rev-vdW-DF2 gives the band of the bend of SiH bonded to three Si (4 modes per cell) at the reacting site before the step N-H* + MoO2Cl2 → N-MoO2Cl* + HCl on (NH2 + H)/Si(100)-(2×1) with one pair on every dimer and all pairs oriented alike along the row (computational cell 1.2 nm² in area) (remark: not checked against measurements) a per-cell infrared absorption intensity for light polarized normal to the surface of 1.1 km/mol.
PBEsol + defect scattering theory gives a Zn substitutional in W (Im-3m, cubic) (remark: spin-orbit coupling would change it) a dρ_0/dc (c → 0) of 7.13 μΩ cm per at.%.
r2SCAN+rVV10 gives a Si dangling bond back-bonded to three O atoms near the Si(001)/SiO2 interface, model 2 (2.6 Å into the amorphous SiO2 from interface 1, total charge 0, reaction: among the atoms of Si• + HCl, a step that breaks H-Cl and Si-H and forms Si-H and Si-Cl) (remark: one path at one site in one model; not checked against measurements) a reaction energy of 0.49 eV.
r2SCAN with HSE06 band edges + a hydrogenic model with r2SCAN's band mass gives Ge replacing Ga in alpha-Ga2O3 (growth conditions chosen to minimise the dopant's formation energy, chemical potentials of 0 eV (Ge) and -0.97 eV (Ga) referenced to the elements) (remark: not checked against measurements) an E_form at the VBM (q = 0) of 1.57 eV.
harmonic transition-state theory on RPBE//rev-vdW-DF2 gives the reaction Al(C2H5)2(acac)* → Al(C2H5)(acac)* + C2H5* on Al/Ir-terminated IrAl(110) (acac: acetylacetonate) (remark: a bond is so stretched that an adsorbate may be little more than its pieces; the reactant is unbound in this method, so this means little) a 200 °C forward rate constant, log10(k/s⁻¹) of 11.2, a 300 °C forward rate constant, log10(k/s⁻¹) of 11.6 and a 400 °C forward rate constant, log10(k/s⁻¹) of 11.9.
ωB97M(2)//PBE0-D3(BJ) predicts that the gas-phase reaction Bi(OiPr)3 → Bi(OiPr)2 + OiPr (remark: not checked against measurements) has a ΔH_diss(298 K) of the bond of 287.8 kJ mol⁻¹.
RPBE on rescaled r2SCAN geometries predicts that an additional N atom in a-Ta2N (mean across supercells, equilibrium occupancy θ = 0.5 at the most stable site, ideal N2 gas) (remark: not checked against measurements; a learned potential made the glass) has a log10 gas pressure (bar, 25 °C) of -50.3, a log10 gas pressure (bar, 100 °C) of -38.3 and a log10 gas pressure (bar, 400 °C) of -17.2.
r²SCAN gives C15 TaCr2 an a-axis lattice constant of 6.893 angstrom. Experiment gives it a = 6.979 Å (C15).
r2SCAN+rVV10 predicts that an unsupported 5-cation-layer HfO2 (101) slab cleaved from the tetragonal P42/nmc phase (orientation given for a 3.6 × 3.6 × 5.2 Å bulk cell, each surface carrying 1 adsorbed H2O per 45 Å²) (remark: not checked against measurements; sensitive to the arrangement of H) has a magnitude of the vacuum-level offset between the two faces of 0.02 eV and a change in ionization potential relative to the bare film (from the bulk VBM, averaged over both surfaces) of -0.45 eV.
PBE0-D3(BJ)//ωB97X-D3(BJ) predicts that the gas-phase dissociation InCl(NEtMe) → InCl + NEtMe (remark: not checked against measurements) has a bond dissociation energy at 0 K of 0.53 eV.
PBEsol predicts that Re_3 on clean α-Al2O3(0001) (without surface reaction) (remark: the same calculation in r2SCAN+rVV10 missed its lab check) has an energy of the heaped or upright form less the flat-lying form of 0.14 eV.
HSE06 on r2SCAN geometries predicts that a Ga atom (bonded to 4 O; 3.13 Å from the defect) at interstitial H (charge -1; as H on metal; nearest metals Zn at 1.7 Å, In at 1.9 Å, Zn at 2.3 Å, Zn at 2.9 Å and Ga at 3.1 Å) in amorphous mixed oxide of indium, gallium and zinc in the atomic proportions 1:1:2 (remark: such values missed their lab check; a learned potential made the glass; usually not the lowest form at this charge; includes a lasting rearrangement of the glass) has a ⁷¹Ga quadrupole coupling C_Q (eQV_zz/h) of 16.9 MHz.